Simulation summary

[TASK on r2SCAN geometries] β-Ga₂O₃ (space group C2/m) doped with 1.6×10²¹ cm⁻³ Re (4.17% substitution on the Ga sublattice), periodically repeated neutral dopants, site with 6 O neighbors and point symmetry m, r2SCAN lattice constants of the pristine host, no SOC (remark: not checked against measurements; dopant states pin the Fermi level, so the carrier count is an estimate): Re-projected weight of the conduction-band edge = 22 %, CBM spin splitting (minority − majority) = -0.053 eV